First-principles data

GaN(10-10), with one F on each top Ga and one H on each top N, etch step *GaF + *NH + HCl(g) → *GaF-Cl + *NH-H (HCl splitting its H-Cl bond over GaF and NH), 0.99 nm² cell
functional: RPBE//r2SCAN+rVV10
remark: not checked against measurements
ΔE‡ relative to the adsorbed reactants: 2.18 eV
ΔE$_{TS}$ vs. isolated reactants: 2.15 eV
energy barrier for the reverse reaction: 0.48 eV

amorphous SiO2 with 4.1 OH per nm², band of the torsion of OH bonded to Si (mixed with the C-C stretch of CH3 bonded to C; the higher in wavenumber of 2 such; one mode per cell) at the reacting site after the step O-H* + Hf(NEtMe)4 → O-Hf(NEtMe)3* + HNEtMe, 1.5 nm² cell
functional: r2SCAN+rVV10
remark: one small patch, and a learned potential made the glass; the product may have lower forms
assigned motion's contribution to the vibrational band: 55 %

tantalum adatom on a free-standing trigonal-prismatic (2H) WS$_{2}$ monolayer
functional: dielectric-dependent range-separated hybrid r2SCAN
remark: a charge is only barely stable; such values missed their lab check
(+/2+) double donor level above the valence band: 0.00 eV
(+/2+) double donor level below the conduction band: 2.93 eV
ε(+2/+1) − E$_{vac}$: -6.43 eV

C (space group Fd$\bar{3}$m, no. 227), S$_\text{C}$-C$_\text{i}$, ground-state configuration in each charge state
functional: HSE06 hybrid DFT
defect level E(+2/+1) − E$_{v}$, hydrostatic strain with ΔV/V₀ = -1.5%: 0.488 eV
defect level E(+2/+1) − E$_{v}$, hydrostatic strain with ΔV/V₀ = +1.5%: 0.483 eV
charge transition level ε(+2/+1) relative to the VBM at -2% biaxial strain in the (001) plane, most favorable defect orientation: 0.240 eV
charge transition level ε(+2/+1) relative to the VBM at +2% biaxial strain in the (001) plane, most favorable defect orientation: 0.244 eV
defect level E(+2/+1) − E$_{v}$ in the most stable orientation, uniaxially stressed along [110] to -1% strain: 0.382 eV
defect level E(+2/+1) − E$_{v}$ in the most stable orientation, uniaxially stressed along [110] to +1% strain: 0.455 eV

Ni(CH$_{3}$NC(CH$_{3}$)NCH$_{2}$)* → Ni* + CH$_{3}$NC(CH$_{3}$)NCH$_{2}$* on the Al-terminated Ni$_{2}$Al$_{3}$(10$\bar{1}$1) surface
functional: rev-vdW-DF2
remark: this method puts whole depositions too far uphill
reaction energy with each species adsorbed separately: -0.21 eV

chlorine-passivated Si$_{0.5}$Ge$_{0.5}$(100)-2×1 surface (one Cl on each dimer atom), C atom (in C2H6Ga; bonded to 3 H and Ga; one of 2 alike) of reacted GaMe3 (split into C2H6ClGa (with Cl from the slab, on Cl) and CH3 (on Ge)), surface coverage 0.82 nm⁻²
functional: PBEsol ΔSCF on r2SCAN+rVV10 geometries
remark: not checked against measurements; one random arrangement of the alloy; other products may be lower
chemical shift ΔE$_{b}$ of the C 1s core level relative to C with 3 H and one Ga as bonded neighbours in an isolated Ga(CH3)3 molecule: -0.55 eV

YAG (Y3Al5O12) (space group Ia-3d), Li on Y's site
functional: r2SCAN with HSE06 band edges
remark: a further charge may be stable
most positive stable charge state: 0.00 e
lower limit of the stable charge states: -2 e

ordered Mg$_{0.75}$Cd$_{0.25}$Te (space group P$\bar{4}$3m, no. 215), Ti$_\text{i}$, ordered alloy, under the most favorable growth conditions for the defect, Δμ_Ti = -0.69 eV relative to the elemental phase
functional: r2SCAN+rVV10 with HSE06 band edges
remark: a lower state may be missing; not checked against measurements
defect formation energy of the +2 charge state for E$_{F}$ at the valence band edge: -0.81 eV
defect formation energy of the +1 charge state for E$_{F}$ at the valence band edge: 0.46 eV
defect formation energy of the 0 charge state for E$_{F}$ at the valence band edge: 3.20 eV
defect formation energy of the -1 charge state for E$_{F}$ at the valence band edge: 6.07 eV
defect formation energy of the -2 charge state for E$_{F}$ at the valence band edge: 9.02 eV
defect formation energy of the -3 charge state for E$_{F}$ at the valence band edge: 12.24 eV